Within r2SCAN+rVV10, B3-type AlN with cation-site occupancies of 25% Be and 25% Si (relaxed lattice parameters and positions (zero stress), one Al₂₄Be₁₂Si₁₂N₄₈ SQS, no configurational averaging) is found to have an effective CN of N of 3.8 and an average bond length of N of 1.815 Å.
wurtzite-structure GaN containing 8.33 at.% zinc and 8.33 at.% zirconium relative to total cations ((0001) film, biaxial strain ε = +2%, one quasi-random cation arrangement in a Ga₄₀Zn₄Zr₄N₄₈ cell) was studied in r2SCAN+rVV10, where its effective CN of N equals 3.9 and its average bond length of N equals 1.982 Å.